Computed values

Within GGA-PBE, Sn3SiC4 in P-43m (-0.75% biaxial strain in the (001) plane) is found to have a volume of 14.6 Å³ per atom.
Sn4Cu9Ag3 in Pm, #6 (uniaxial strain ∥ [001]: +4.5%) was studied in RPBE, where its volume equals 16.8 Å³ per atom.
Within GGA-PBE, B3 magnesium telluride (remark: without LO-TO splitting) is found to have a top optical phonon of 231 cm⁻¹. In experiments on MgTe (phase not stated), the zone-centre TO phonon is 235 cm⁻¹ (300 K, Raman spectroscopy).
CdZn2Al2O6 in R3m was studied in SevenNet-0 (machine-learned potential), where its volume equals 11.5 Å³ per atom.